Simulation summary

| Formula | Space group | System | Method | Remark | Result |
|---|---|---|---|---|---|
| MgHf4N5 | Immm, #71 | cell parameters taken from MgTi4N5 | DFT (PBEsol) | - | mean density of states in a window of roughly ±0.2 eV centred on EF 0.182 states/eV per atom; Hill shear modulus 273.3 GPa; VRH-averaged elastic modulus E 695.7 GPa; VRH Poisson's ratio 0.273; longitudinal sound velocity vl (polycrystalline) 7.812 km/s; S-wave velocity of the polycrystalline material 4.365 km/s |
| Al3PAs2 | P-3m1, #164 | - | rMS-RPBEl | doubtful | mean density of states in a window of roughly ±0.2 eV centred on EF 0.336 states/eV per atom |
| Rh4NiCu5 | P3m1, #156 | - | DFT-LDA | - | mean density of states in a window of roughly ±0.2 eV centred on EF 1.054 states/eV per atom; spin polarization ratio near the Fermi energy -11.59 %; largest single-site spin moment (m_max) 0.553 μB |
| TlGaSTe | P3m1 | - | r²SCAN+D4 | - | mean density of states in a window of roughly ±0.2 eV centred on EF 0.084 states/eV per atom |
| TiPt7 | Fm-3m, #225 | - | DFT (PBEsol) | - | mean density of states in a window of roughly ±0.2 eV centred on EF 1.027 states/eV per atom |
| AuNi4In | Cmmm, #65 | - | HSEsol | doubtful: it relaxed to a cell whose proportions differ from the given one's by over 8% | mean density of states in a window of roughly ±0.2 eV centred on EF 0.547 states/eV per atom |
| V3Ga (vanadium-gallium) | P63/mmc, #194 | cell parameters taken from V3Sn | r2SCAN meta-GGA | - | mean density of states in a window of roughly ±0.2 eV centred on EF 0.903 states/eV per atom; spin polarization ratio near the Fermi energy -12.10 %; largest single-site spin moment (m_max) 0.669 μB |
| hexagonal WC | P-6m2 | +1.5% biaxial strain in the (11-20) plane | DFT (PBEsol) | - | mean density of states in a window of roughly ±0.2 eV centred on EF 0.142 states/eV per atom; E_strain 12.23 meV/atom; ⟨σ∥⟩ (tension positive) 13.29 GPa |
| TaTi5Pt2 | P-4m2, #115 | cell parameters taken from TaTi5Fe2 | HSE06 hybrid DFT | - | mean density of states in a window of roughly ±0.2 eV centred on EF 0.703 states/eV per atom; Hill shear modulus 93.64 GPa; VRH-averaged elastic modulus E 249.1 GPa; c11 438.1 GPa; c12 226.5 GPa; c13 162.3 GPa |
| Ti2IrPtCu2Al2 | P-4m2, #115 | - | DFT (PBEsol) | - | mean density of states in a window of roughly ±0.2 eV centred on EF 0.628 states/eV per atom |
| YC (yttrium monocarbide) | P63/mmc, #194 | - | HISS+SOC | - | mean density of states in a window of roughly ±0.2 eV centred on EF 0.726 states/eV per atom; Fermi-surface average of vF 3.377 10⁵ m/s; relative energy E_rel (reference: Cmcm structure) 452.6 meV/atom |
| Cu2ZnGaTe4 | I-4, #82 | +0.5% strain applied along the [100] axis | r2SCAN meta-GGA | - | mean density of states in a window of roughly ±0.2 eV centred on EF 0.445 states/eV per atom; E_strain 0.140 meV/atom; σ_uniaxial (tensile > 0) 0.304 GPa |